DFT results

Task: estimate the DFT-PBEsol result for TaRu3Co2Al4 (Amm2) (remark: without LO-TO splitting).
Answer: top optical phonon 385 cm-1

Task: estimate the DFT-PBEsol result for HgSbAs (P3m1) (remark: without LO-TO splitting).
Answer: top optical phonon 177 cm-1

Q: What does DFT-PBEsol give for MoCoGa (F-43m) (remark: without LO-TO splitting)?
A: The top optical phonon is 290 cm-1.

Q: What does DFT-PBEsol give for Sr2ZnPBi (P21/m) (remark: without LO-TO splitting)?
A: The top optical phonon is 363 cm-1.

Task: estimate the PET-OMat-S (machine-learned potential) result for YHfPt4Ga2 (P-6m2) (remark: without LO-TO splitting).
Answer: top optical phonon 205 cm-1

Q: What does DFT-PBEsol give for Sc2Fe2CSn2 (C2/m) (remark: without LO-TO splitting)?
A: The top optical phonon is 805 cm-1.

Q: What does PET-MAD-S 1.6 (machine-learned potential) give for Fr2TeS2 (Cmc21) (remark: without LO-TO splitting)?
A: The top optical phonon is 336 cm-1.

Q: What does DFT-PBEsol give for LaZnAsN (P63mc) (remark: without LO-TO splitting)?
A: The top optical phonon is 501 cm-1.